Computed values

HSE06 ΔSCF gives an added Mg atom (bonded to 5 O at 1.95 to 2.17 Å; 2.3 Å into the amorphous InGaZn4O7 from the interface) at Mg on Zn's site with added H (charge +1; 2.2 Å into the amorphous InGaZn4O7 from the interface) in a stack of a-Al2O3/a-InGaZn4O7 stack (remark: atoms' shifts narrowly missed their lab check; one small model of the interface) a Mg 2p BE vs. amorphous InGaZn4O7 VBM (calibrated to one measured line) of 47.25 eV.